Compound	Space group	Functional	Electron effective mass [electron masses]
MgCd2ZnO4	No. 47	DFT (r2SCAN)	0.20